Simulation summary

LiPt2Cu in P63/mmc
functional: r²SCAN
cell volume per atom: 14 A^3/atom